First-principles data

compound	symmetry	system	functional	share of polar phonons in the pure crystal's scattering of electrons at 600 K [%]	electrons' deformation potential [eV]	electronic permittivity, as AMSET was given it
TlInSe2	R-3m	temperature: 600, carriers: electrons, doping: 19	r²SCAN	89	1.8	11.0